At the r2SCAN level, CoRuMoNb (F-43m) (ε_[111] = +1.2%, uniaxial) (remark: doubtful) shows a total energy per atom referenced to zero strain of 1.768 meV/atom and a σ_uniaxial (tensile > 0) of 3.229 GPa.
According to r2SCAN, Ga4NP3 (P3m1) (ε_[1-100] = +1%, uniaxial) has a total energy per atom referenced to zero strain of 0.641 meV/atom and a σ_uniaxial (tensile > 0) of 1.248 GPa.